Computed values

When one Au atom on free-standing graphene with a single C vacancy under 2% biaxial tensile strain (adsorbed state, relaxed) is calculated with r²SCAN+rVV10, the Bader charge of Au is 0.29 e, the Hirshfeld moment of Au is 0.36 μB, the net spin moment is 1 μB and the shortest Au-C distance is 2.01 Å.
When the aqueous conversion of [Au(H$_{2}$O)$_{2}$]⁺ and C$_{3}$H$_{4}$N$_{2}$ into [Au(C$_{3}$H$_{4}$N$_{2}$)(H$_{2}$O)]⁺ and H$_{2}$O (ligand, in any protonation state: pyrazole) is calculated with ωB97M-V/SMD//B3LYP-D4 with no outer waters (remark: this method missed its lab check; the method's mean absolute error on like measurements is 8.1 log units), the log10 of the binding constant at 25 °C is 10.7 and the standard Gibbs energy of reaction at 25 °C is -61.0 kJ/mol.